{"compound": "trigonal Rb4Sb3Sc3Se8", "space_group": "P-3m1, No. 164", "system": "(0001) surface plane", "method": "r²SCAN+rVV10", "remark": "perhaps lowered by a distortion", "surface energy per unit area [J/m^2]": 0.30}
{"compound": "tetragonal Hf4Mg2N8NbTi", "space_group": "I4/mmm, No. 139", "system": "(110) surface plane", "method": "DFT (r2SCAN)", "surface energy per unit area [J/m^2]": 1.52}
{"compound": "orthorhombic O3ScY", "space_group": "Pnma, No. 62", "system": "(100) surface plane", "method": "DFT (r2SCAN)", "surface energy per unit area [J/m^2]": 1.50}
{"compound": "tetragonal Mg2SnTe4", "space_group": "I-4, No. 82", "method": "r²SCAN+rVV10", "net spin moment [Bohr magnetons per atom]": 0.00}
{"compound": "Pd4Hg5Sb", "space_group": "Cmmm", "system": "(110) surface", "method": "DFT (r2SCAN)", "work function Φ [eV]": 4.59}
{"compound": "Chevrel-phase MgMo3Se4", "space_group": "P-1, No. 2", "method": "r²SCANh", "average volume per atom [Å3/atom]": 20.8}
{"compound": "cubic TeTl2", "space_group": "Fm-3m, No. 225", "method": "DFT (PBEsol)", "net spin moment [Bohr magnetons per atom]": 0.00}
{"compound": "orthorhombic CaCsNdTe3", "space_group": "Pmmn, No. 59", "method": "vdW-DF-cx", "remark": "4f levels left out", "theoretical band gap [eV]": 1.17}
{"compound": "tetragonal BCLi", "space_group": "P4/mbm, No. 127", "method": "DFT (r2SCAN)", "density [g/cm3]": 1.84, "decomposition energy ΔEd (compound minus competing phases) [meV atom⁻¹]": 347, "cohesive energy (E_coh) [eV/atom]": 5.23, "Fermi-level density of states [per eV per atom]": 0.09}
{"compound": "rhombohedral Al4Pd3", "space_group": "R-3m, No. 166", "method": "DFT (r2SCAN)", "formation energy [eV/atom]": -0.81}
{"compound": "Pd16B3", "space_group": "C2/c", "method": "RPBE", "RPBE ΔE_ads(*O) [eV]": 0.48}
{"compound": "tetragonal CoFe4Sn4", "space_group": "I4/m, No. 87", "method": "DFT (r2SCAN)", "average volume per atom [Å3/atom]": 18.7}
{"compound": "hexagonal CdFHO", "space_group": "P63mc, No. 186", "method": "r²SCAN+rVV10", "density [g/cm3]": 5.37, "decomposition energy ΔEd (compound minus competing phases) [meV atom⁻¹]": 54, "cohesive energy (E_coh) [eV/atom]": 3.50}
{"compound": "monoclinic BPd6", "space_group": "C2/c, No. 15", "method": "DFT (r2SCAN)", "net spin moment [Bohr magnetons per atom]": 0.00}
{"compound": "tetragonal Al14Ca12O33", "space_group": "I-4, No. 82", "system": "(211) surface plane", "method": "DFT (r2SCAN)", "surface energy per unit area [J/m^2]": 1.11}
{"compound": "rhombohedral As4CaGeNaSn3", "space_group": "R3m, No. 160", "method": "r²SCAN+rVV10", "average volume per atom [Å3/atom]": 24.7}
{"compound": "orthorhombic Ni3Sb3Ti2", "space_group": "Imm2, No. 44", "method": "DFT (r2SCAN)", "formation energy [eV/atom]": -0.54}
{"compound": "Cs4SnGeSi2", "space_group": "C2/c", "method": "hybrid DFT (HSE06)", "theoretical smallest direct gap [eV]": 1.42, "theoretical electronic band gap Eg with SOC included [eV]": 1.40}
{"compound": "cubic KO3Tc", "space_group": "Pm-3m, No. 221", "method": "r²SCAN+rVV10", "bulk elastic modulus [GPa]": 206}
{"compound": "hexagonal KO2Sc", "space_group": "P63/mmc, No. 194", "method": "the study of doping limits (r²SCAN, against HSE06's band edges)", "EF − EV at the p-type doping limit [eV]": 0.43, "n-type doping limit below the CBM [eV]": 1.51}
{"compound": "triclinic CuGdHg10S8Se4", "space_group": "P1, No. 1", "method": "r²SCANh", "max. atomic moment [Bohr magnetons]": 6.99, "magnetic polarization J [T]": 0.13}
{"compound": "NaNb9C6S6", "space_group": "P-31m", "method": "DFT (r2SCAN)", "formation energy [eV/atom]": -0.95}
{"compound": "Cu2PdO4", "space_group": "C2/m", "system": "(100) surface, slab: large", "method": "DFT (r2SCAN)", "F adsorption energy (r2SCAN) [eV]": 2.27}
{"compound": "rhombohedral Ga3GeSe3", "space_group": "R3m, No. 160", "method": "r²SCAN+rVV10", "max. atomic moment [Bohr magnetons]": 0.21, "magnetic polarization J [T]": 0.00, "ferromagnetic stabilization energy relative to the lowest competing magnetic order [meV per magnetic atom]": -48}